DFT results

crystal & symmetry & case & functional & remark & result \\
\hline
WTa4 & R-3m & -4.5% strain along [11-20], no Poisson relaxation & MACE-MPA-0 (machine-learned potential) & without LO-TO splitting & maximum zone-center phonon frequency (no LO-TO splitting) 184 cm⁻¹ \\
Ta2Mo2CN & P-3m1 & - & r2SCAN meta-GGA & - & ρλ along the c-axis 12.61 10⁻¹⁶ Ω m² \\
Al2Zn3S5Se & R3 & under biaxial strain of -1.5% in the (0001) plane, other dimensions fixed & RS-DDH & - & computed direct band gap 3.932 eV \\
Cs2TeO4 & I-42m & on the lattice of Rb2TeO4 & HSE12s & - & computed direct band gap 5.339 eV \\
Ca3SbIBr2 & P4/mmm & - & DFT (PBEsol) & - & volume 33 Å³/atom \\
Bi4PbSnZnBe & I-4 & - & HISS & - & volume 33 Å³/atom \\
InKRb2Br4 & P2/m & +1% strain applied along the [001] axis & r2SCAN meta-GGA & - & lattice constant a 8.234 Å; cell length b 4.782 Å; lattice parameter c 8.402 Å; mass density 3.430 g cm⁻³; avg. NN distance rNN 3.362 Å; shortest bond length from In to its first coordination sphere 3.351 Å \\
PdCo3Ni2 & P-6m2 & under biaxial strain of -1.5% in the (11-20) plane, other dimensions fixed & HISS & doubtful: the cell isn't fully relaxed & density of states N(E) averaged over approximately EF ± 0.2 eV 0.304 states/eV per atom; spin polarization P close to the Fermi level -20.76 %; highest spin magnetic moment among all atomic sites 2.058 μ_B; elastic strain energy -101.5 meV atom⁻¹; average in-plane stress (σxx + σyy)/2 (tensile > 0) -0.782 GPa \\